DFT results

At the r²SCAN+D3(BJ) level, SbS (space group P-3m1) (+2.25% shear strain between [11-20] and [0001]) shows a lowest optical phonon at the zone centre (negative if imaginary) of 12.68 cm⁻¹.
At the r²SCAN+D3(BJ)-ATM level, Mg<sub>2</sub>H<sub>2</sub>O<sub>3</sub> (space group #164) (-2% axial strain in the [11-20] direction) shows an energy relative to the unstrained cell of 2.208 meV/atom and a uniaxial stress, positive in tension of -4.289 GPa.
At the r²SCAN level, Cd2Zn4S3Se3 (space group P3m1) (-0.5% biaxial strain in the (10-10) plane) shows an energy relative to the unstrained cell of 0.393 meV/atom and a mean in-plane stress, positive in tension of -0.553 GPa.
At the r²SCAN level, SnSi6C (space group P-42m) (+2.4% biaxial strain in the (001) plane, other dimensions held) shows a mean distance to the nearest neighbour of 2.202 Å, a shortest distance from Sn to its first shell of neighbours of 2.532 Å and a longest distance from Sn to its first shell of neighbours of 2.532 Å.
At the GGA-PBEsol level, InAl<sub>2</sub>GaAsBi<sub>3</sub> (space group #6) (3 GPa) shows a volume of 29 Å³/atom.
At the PET-OMat-S (machine-learned potential) level, Ta<sub>4</sub>SiC<sub>2</sub>As (space group #187) shows a volume of 14 Å³/atom.
According to GAM, ZnCrO<sub>3</sub> (space group #148) has an energy of formation of -1.3 eV/atom.
According to SCAN+rVV10, ordered Sn<sub>0.75</sub>Ge<sub>0.25</sub>Se (space group #6) (-2.25% axial strain in the [010] direction) has a computed band gap of 0.6 eV.
According to optB88-vdW, Cs<sub>2</sub>SrSn<sub>2</sub>Se<sub>4</sub> (space group #12) has a bulk modulus of 21 GPa.
According to GGA-PBEsol, ZrPdAl (space group #74) has a volume of 17 Å³/atom.
According to LDA (VWN), CaAlGeH (space group P3m1) has a hole mass (harmonic mean over directions) of 0.315 m_e.
According to r²SCAN, Ba2Lu2O5 (space group P4/mmm) (at 4 GPa) has a lattice constant a of 4.273 Å, a lattice constant c of 8.160 Å, a density of 7.854 g/cm³, a mean distance to the nearest neighbour of 2.279 Å, a shortest distance from Ba to its first shell of neighbours of 2.750 Å and a longest distance from Ba to its first shell of neighbours of 3.175 Å.